formula & space group & system & theory & remark & hole conductivity effective mass (directional harmonic mean) [m₀] \\
\hline
ordered Ba₀.₅Sr₀.₅Cl₂ & P4/mmm, #123 & (1+1) SL & DFT (PBE) & doubtful & 1.179 \\